adsorbate-free TiN(100) versus a-Si3N4 with coverages of 4.3 NH2 nm⁻² and 4.3 NH nm⁻², initial uptake of SiH2I2 with no inhibitor, p_precursor = 10 Pa; transition-state theory on r2SCAN+rVV10 (no better than guessing on published processes) (remark: this method missed its lab check on sticking probabilities; first steps on ideal surfaces, not a film's selectivity; one patch of a glass that a learned potential made; the slab has a lower form; this approach missed its lab check on selectivity; uptake on TiN(100) may be too high); log10 of the uptake rate on TiN(100) over that on Si3N4 (250 °C) 1.6; log10 of the uptake rate on TiN(100) over that on Si3N4 (400 °C) 2.5